[transition-state theory on RPBE//r2SCAN+rVV10] otherwise H-passivated Si(001)-2×1 surface with rebonded SB steps, reaction Ge2H6(g) → Ge2H5* + H* (dissociative adsorption) at the two atoms of the upper terrace's last dimer (bare Si and bare Si), A = 4.73 nm² per surface cell (remark: r2SCAN+rVV10 missed its lab check on barriers): log10 of the rate of crossing the barrier in s⁻¹ (from the gas at 1 Torr, per free site, 400 °C) = -1.1, log10 of the rate of crossing the barrier in s⁻¹ (from the gas at 1 Torr, per free site, 600 °C) = -0.5, log10 of the rate of crossing the barrier in s⁻¹ (from the gas at 1 Torr, per free site, 800 °C) = -0.1, log10 of the rate of crossing the barrier in s⁻¹ (from the gas at 1 Torr, per free site, 1000 °C) = 0.2
[transition-state theory on HSE06-D3(BJ)//r2SCAN+rVV10 with a CCSD(T) cluster correction] β-Si3N4(0001) functionalized with 6.0 NH2 and 6.0 NH per square nanometer, reaction N-SiH2(NH2)* + NH3 → N-SiH(NH2)2* + H2 (co-reactant's ligand exchange; following N-H* + SiH2(NEt2)2 → N-SiH2(NEt2)* + HNEt2 and then N-SiH2(NEt2)* + NH3 → N-SiH2(NH2)* + HNEt2; the grafted Si is bonded to one NH of the surface), in-plane supercell area of 1.50 nm² (remark: r2SCAN+rVV10 missed its lab check on barriers): log10 of the rate of crossing the barrier in s⁻¹ (from the gas at 1 Torr, per free site, 100 °C) = -15.6, log10 of the rate of crossing the barrier in s⁻¹ (from the gas at 1 Torr, per free site, 200 °C) = -12.0, log10 of the rate of crossing the barrier in s⁻¹ (from the gas at 1 Torr, per free site, 300 °C) = -9.7, log10 of the rate of crossing the barrier in s⁻¹ (from the gas at 1 Torr, per free site, 400 °C) = -8.0, log10 of the rate constant of crossing the barrier in s⁻¹ (from the adsorbed state, 100 °C) = -10.2, log10 of the rate constant of crossing the barrier in s⁻¹ (from the adsorbed state, 200 °C) = -5.7
[transition-state theory on r2SCAN+rVV10] α-cristobalite SiO2(101) surface with 4.9 NH2 groups per nm², etch step (*O)2SiF2 + H2O(g) → (*O)SiF2(OH) + *OH (H2O breaking the Si-O back bond; once the site has reacted with 1 HF), simulation cell of 1.63 nm² (remark: this method missed its lab check on barriers; the surface is metastable, as it has a lower form): log10 of the rate of crossing the barrier in s⁻¹ (from the gas at 1 Torr, per free site, 25 °C) = -11.4, log10 of the rate of crossing the barrier in s⁻¹ (from the gas at 1 Torr, per free site, 250 °C) = -5.9, log10 of the rate of crossing the barrier in s⁻¹ (from the gas at 1 Torr, per free site, 600 °C) = -2.9, log10 of the rate constant of crossing the barrier in s⁻¹ (from the adsorbed state, 25 °C) = -9.2, log10 of the rate constant of crossing the barrier in s⁻¹ (from the adsorbed state, 250 °C) = -0.5, log10 of the rate constant of crossing the barrier in s⁻¹ (from the adsorbed state, 600 °C) = 4.0
[transition-state theory on HSE06-D3(BJ)//r2SCAN+rVV10 with a CCSD(T) cluster correction] Ge(110), with one H on each top Ge atom, etch step (*Ge)(*GeH)2Ge• + CH3F(g) → (*Ge)(*GeH)2GeF + CH3(g) (the dangling bond taking F from CH3F), 1.36 nm² cell (remark: this method missed its lab check on barriers; semilocal DFT tends to lower or remove radicals' barriers): log10 of the rate of crossing the barrier in s⁻¹ (from the gas at 1 Torr, per free site, 25 °C) = -16.1, log10 of the rate of crossing the barrier in s⁻¹ (from the gas at 1 Torr, per free site, 250 °C) = -7.5, log10 of the rate of crossing the barrier in s⁻¹ (from the gas at 1 Torr, per free site, 600 °C) = -2.7, log10 of the rate constant of crossing the barrier in s⁻¹ (from the adsorbed state, 25 °C) = -9.2, log10 of the rate constant of crossing the barrier in s⁻¹ (from the adsorbed state, 250 °C) = 0.1